Simulation summary

Q: What does DD-r2SCANH with spin-orbit coupling give for LiI·H2O in Cmcm?
A: The theoretical VBM–CBM gap is 6.07 eV.

Q: What does vdW-DF-cx give for Li2PdCl6 in C2/m?
A: The theoretical VBM–CBM gap is 1.46 eV.

Q: What does DFT-r2SCAN give for PbLa2F2 in P-3m1?
A: The theoretical VBM–CBM gap is 0.19 eV.

Task: estimate the DFT-r2SCAN result for alpha-Sr2P2O7.
Answer: theoretical VBM–CBM gap 5.88 eV

Task: estimate the DFT-HSE06 result for CoRhO2(OH)2 in Pm.
Answer: theoretical VBM–CBM gap 2.61 eV

Q: What does r2SCAN+rVV10 give for CdBe3Se4 in I-42m?
A: The theoretical VBM–CBM gap is 3.09 eV.

Q: What does an optimally tuned hybrid with spin-orbit coupling give for gamma-Na2MoO4?
A: The theoretical VBM–CBM gap is 7.21 eV.
Experimentally, Na2MoO4 (Fd-3m) has an optical gap of 4.57 eV (absorption edge from [F(R)hv]^2 plot, UV-Vis diffuse reflectance).

Q: What does DFT-HSE06 give for Cs2LiScBr6 in P-6m2?
A: The theoretical VBM–CBM gap is 3.21 eV.